{"compound": "monoclinic ordered Hg0.5Zn0.5Se0.5Te0.5", "space_group": "Cc", "method": "Stillinger-Weber (force field)", "min. optical phonon freq. at Γ (imag. as negative) [cm^-1]": 62.90}
{"compound": "trigonal InCoFe", "space_group": "P3m1", "method": "PET-OMat-S (machine-learned potential)", "min. optical phonon freq. at Γ (imag. as negative) [cm^-1]": 111.4}
{"compound": "monoclinic SnHf3O2", "space_group": "C2/m", "method": "SevenNet-0 (machine-learned potential)", "min. optical phonon freq. at Γ (imag. as negative) [cm^-1]": -26.76}
{"compound": "monoclinic P4SO6", "space_group": "P2_1/c", "system": "P = 2 GPa", "method": "r²SCAN+D3(BJ)", "min. optical phonon freq. at Γ (imag. as negative) [cm^-1]": 55.41}
{"compound": "Pr2PdZnO6", "space_group": "R-3", "method": "MACE-MPA-0 (machine-learned potential)", "min. optical phonon freq. at Γ (imag. as negative) [cm^-1]": -41.25}
{"compound": "HgBr2", "space_group": "Cmc21", "system": "at 1.5 GPa", "method": "r²SCAN+D3(BJ)", "min. optical phonon freq. at Γ (imag. as negative) [cm^-1]": 18.73}
{"compound": "tetragonal AuMgSrSi2", "space_group": "I-4m2", "method": "AM05", "min. optical phonon freq. at Γ (imag. as negative) [cm^-1]": 93.51}
{"compound": "trigonal Pb3Pt2", "space_group": "P-3m1", "method": "HSE06", "min. optical phonon freq. at Γ (imag. as negative) [cm^-1]": 46.35}
{"compound": "rhombohedral Sc3Ra2BaSi3H3", "space_group": "R3", "method": "PET-MAD-S 1.6 (machine-learned potential)", "min. optical phonon freq. at Γ (imag. as negative) [cm^-1]": 45.61}
{"compound": "tetragonal AlNiFe2C", "space_group": "P4/mmm", "method": "LDA", "min. optical phonon freq. at Γ (imag. as negative) [cm^-1]": 149.2}
{"compound": "rhombohedral RbCl3", "space_group": "R-3m", "method": "PBEsol", "min. optical phonon freq. at Γ (imag. as negative) [cm^-1]": 50.80, "ε_∞ (isotropic average)": 2.490, "long-wavelength index of refraction (isotropic average)": 1.578, "n_e − n_o": 0.535}
{"compound": "SrY3Mg4", "space_group": "P4/mmm", "method": "vdW-DF-cx", "min. optical phonon freq. at Γ (imag. as negative) [cm^-1]": 48.32}
{"compound": "triclinic Ti4Mg3CaN8", "space_group": "P1", "method": "PET-MAD-S 1.6 (machine-learned potential)", "min. optical phonon freq. at Γ (imag. as negative) [cm^-1]": 139.8}
{"compound": "tetragonal ZnLiBN2", "space_group": "I-4m2", "method": "PET-OMAD-S (machine-learned potential)", "min. optical phonon freq. at Γ (imag. as negative) [cm^-1]": 196.5}
{"compound": "InAl2Sb3", "space_group": "Imm2", "system": "+0.75% shear strain between [010] and [100]", "method": "LDA", "min. optical phonon freq. at Γ (imag. as negative) [cm^-1]": 49.98}
{"compound": "tetragonal ZnSr4", "space_group": "I4/mmm", "method": "PBEsol", "min. optical phonon freq. at Γ (imag. as negative) [cm^-1]": 41.95}
{"compound": "trigonal TiSn4SSe9", "space_group": "P3m1", "method": "rVV10", "min. optical phonon freq. at Γ (imag. as negative) [cm^-1]": -66.22}
{"compound": "orthorhombic Cu2Nb", "space_group": "Immm", "method": "r2SCAN", "min. optical phonon freq. at Γ (imag. as negative) [cm^-1]": 124.0}
{"compound": "tetragonal Ta2Mn2CSi2", "space_group": "I4/mmm", "method": "HSEsol", "remark": "doubtful", "min. optical phonon freq. at Γ (imag. as negative) [cm^-1]": 106.3}
{"compound": "rhombohedral SrBaPCl", "space_group": "R3m", "method": "PET-MAD-S 1.6 (machine-learned potential)", "min. optical phonon freq. at Γ (imag. as negative) [cm^-1]": 84.82}
{"compound": "orthorhombic LaMgNO", "space_group": "Pca2_1", "method": "SevenNet-0 (machine-learned potential)", "min. optical phonon freq. at Γ (imag. as negative) [cm^-1]": 89.00}
{"compound": "tetragonal Ni4CoRu3", "space_group": "P4/mmm", "method": "PET-OMat-S (machine-learned potential)", "min. optical phonon freq. at Γ (imag. as negative) [cm^-1]": 79.48}
{"compound": "Cs2NiTeO6", "space_group": "P-3m1", "method": "PBEsol", "min. optical phonon freq. at Γ (imag. as negative) [cm^-1]": 43.78, "ε_∞ (isotropic average)": 4.019, "long-wavelength index of refraction (isotropic average)": 2.005}
{"compound": "hexagonal Sc2CuInO4", "space_group": "P-6m2", "method": "MACE-MPA-0 (machine-learned potential)", "min. optical phonon freq. at Γ (imag. as negative) [cm^-1]": 36.17}
{"compound": "monoclinic Be4RbAs2P", "space_group": "C2/m", "method": "SevenNet-0 (machine-learned potential)", "min. optical phonon freq. at Γ (imag. as negative) [cm^-1]": 52.17}
{"compound": "monoclinic Pb4Si7C", "space_group": "Pm", "method": "PET-OMAD-S (machine-learned potential)", "min. optical phonon freq. at Γ (imag. as negative) [cm^-1]": 15.79}
{"compound": "hexagonal americium(III) bromide", "space_group": "P6_3/m", "method": "PBEsol", "min. optical phonon freq. at Γ (imag. as negative) [cm^-1]": 55.52}
{"compound": "Ba6Tc2N6O", "space_group": "R-3", "method": "PBEsol", "min. optical phonon freq. at Γ (imag. as negative) [cm^-1]": 58.94}
{"compound": "4H-germanium", "method": "PBEsol", "min. optical phonon freq. at Γ (imag. as negative) [cm^-1]": 46.82}
{"compound": "Hg3MgSTe3", "space_group": "R3m", "method": "MACE-MPA-0 (machine-learned potential)", "min. optical phonon freq. at Γ (imag. as negative) [cm^-1]": 18.83}
{"compound": "orthorhombic indium monobromide", "space_group": "Cmcm", "method": "PET-OMAD-S+D3(BJ) (machine-learned potential)", "min. optical phonon freq. at Γ (imag. as negative) [cm^-1]": 25.21}
{"compound": "monoclinic SbO2IF8", "space_group": "P2_1/c", "method": "HSE06+D3(BJ)", "min. optical phonon freq. at Γ (imag. as negative) [cm^-1]": 29.48}